## benitoite-type BaSi4O9
SevenNet-l3i5 (machine-learned potential) results
formation energy from the elements: -2.84 eV atom⁻¹

## monoclinic L-histidine (C6H9N3O2)
rVV10 results
formation energy from the elements: -0.36 eV atom⁻¹

## Co4AsP3Te4 (space group Cm, no. 8)
HSE06 results
remark: doubtful: it includes the strain energy of another functional's geometry
formation energy from the elements: -0.27 eV atom⁻¹

## Pb7Se3Te4 (space group R-3m, no. 166), R-3m order with 29% unlike pairs
PBEsol results
formation energy from the elements: -0.44 eV atom⁻¹

## Ti2CoAl4 (space group Cm)
LDA results
remark: doubtful: it includes the strain energy of another functional's geometry
formation energy from the elements: -0.33 eV atom⁻¹

## Fe5PtNi6 (space group Immm, no. 71)
WC results
remark: doubtful: it includes the strain energy of another functional's geometry
formation energy from the elements: -0.09 eV atom⁻¹

## Fe2Pb (space group P-3m1, no. 164)
r2SCAN results
formation energy from the elements: 0.53 eV atom⁻¹

## RhCu4Al5 (space group C2/m, no. 12)
PBEsol results
formation energy from the elements: -0.37 eV atom⁻¹

## V4InC2As (space group P-6m2)
r2SCAN+rVV10 results
remark: doubtful: it includes the strain energy of another functional's geometry
formation energy from the elements: -0.56 eV atom⁻¹

## ZrPtSe2Te2 (space group Cm, no. 8)
r2SCAN+rVV10 results
formation energy from the elements: -0.83 eV atom⁻¹

## USbSe (space group P4/nmm, no. 129)
HSE06 results
formation energy from the elements: -1.42 eV atom⁻¹

## RhCu7 (space group Fm-3m, no. 225)
PET-MAD-S 1.6 (machine-learned potential) results
formation energy from the elements: 0.01 eV atom⁻¹

## NiGe (space group P6_3/mmc, no. 194)
SCAN results
remark: doubtful: it includes the strain energy of another functional's geometry
formation energy from the elements: -0.33 eV atom⁻¹

## Cd2BiPO6 (space group Cmc21)
r2SCAN results
remark: doubtful: it includes the strain energy of another functional's geometry
formation energy from the elements: -1.76 eV atom⁻¹

## NbWMo2 (space group Fm-3m)
r2SCAN results
formation energy from the elements: -0.11 eV atom⁻¹

## AgCd2GaS2Se2 (space group Cm, no. 8)
LDA results
remark: doubtful: it includes the strain energy of another functional's geometry
formation energy from the elements: -0.46 eV atom⁻¹